Calculated properties

| crystal | system | theory | remark | standard deviation over samples of the minimum E_form plus long-range migration barrier, charge state +2 [eV] |
|---|---|---|---|---|
| an O vacancy in amorphous In-Ga-Zn oxide (In:Ga:Zn = 10:1:1) | Fermi level at the conduction band minimum, against ½O2 | HISS | a learned potential made the glass; not checked against measurements | 0.29 |
| vacant O site in amorphous In–Ga–Zn oxide (In:Ga:Zn = 1:2:1) | EF at the CBM, referenced to ½O2 | r²SCAN | a learned potential made the glass; not checked against measurements | 0.34 |